We ran LAK on r2SCAN geometries on an In atom (bonded to 6 O; 2.97 Å from the defect) at interstitial H (charge -1; as H on metal; nearest metals Ga at 1.6 Å, Zn at 2.4 Å, Zn at 2.4 Å, Zn at 2.8 Å and In at 3.0 Å) in low-density non-crystalline InGaZnO4 (mass density 5.24 g/cm³) (remark: such values missed their lab check, which had only other elements; a learned potential made the glass; usually not the lowest form at this charge) and found that its quadrupole coupling C_Q of ¹¹⁵In is -156 MHz.